Calculated properties

crystal	symmetry	case	functional	remark	result
Sc2S2Se	Immm	-	WC	-	calculated direct gap E_g,dir 1.588 eV
AgIn3Sb3	#107	at 3 GPa	BEEF-vdW	-	cell volume per atom 25 Å³/atom
MgHf2B6	#191	-	RPA@r2SCAN	-	formation energy per atom -0.7 eV per atom
Zr3W3C5	#8	-1% biaxial strain in the (001) plane	vdW-DF-cx	-	D(E) averaged from about 0.4 eV below to about 0.4 eV above E_F 0.372 states/eV per atom
MgV2Se4	#12	-	PET-OMat-S (machine-learned potential)	-	lowest zone-center optical phonon frequency (negative if imaginary) 100.3 cm^-1
PtNb2S6	#1	-	BEEF-vdW	doubtful: it includes the strain energy of another functional's geometry	energy relative to the ordered C2/m structure -3.450 meV atom⁻¹
WTi2O6	C2	-	PBEsol	-	calculated E_g 0.0 eV
RbK4CuBi2	#166	-	PBEsol	-	reciprocal of the direction-averaged inverse hole effective mass 0.692 m_e; isotropic shear modulus μ (Hill approximation) 4.55 GPa; polycrystalline Young's modulus (Hill) 12.40 GPa; C11 29.88 GPa; C12 11.28 GPa
CoPt3	I4/mmm	-	PET-OMat-S (machine-learned potential)	-	K_0 213 GPa
BeSiAs2	#38	-	r2SCAN	-	Debye temperature (elastic) 473.6 K
NaLaZr2O6	R3	on the lattice of NaLaTi2O6	r2SCAN-L	doubtful: the cell isn't fully relaxed	calculated E_g 4.3 eV
Rb3NaAu2Sb2	Pm	on the lattice of K3NaAu2Sb2	SevenNet-0 (machine-learned potential)	-	isotropic shear modulus μ (Hill approximation) 4.34 GPa; polycrystalline Young's modulus (Hill) 12.24 GPa; isotropic Poisson ratio (VRH) 0.411; isotropic aggregate V_P 2.228 km s⁻¹; transverse elastic wave velocity in the polycrystal 0.865 km s⁻¹; Debye temperature (elastic) 91.17 K
TiCr2NbO8	#21	-	vdW-DF-cx	-	magnetic moment per atom 0.4 Bohr magnetons per atom
Pb4HgSeTe4	#139	-	SCAN	-	median optical transition energy 1.970 eV
Na2MnF6	#162	spins alternating (0001) planes	LDA	-	calculated E_g 2.4 eV
Be2Cd3Se4Te	Imm2	-	r2SCAN	-	electron effective mass 0.14 m_e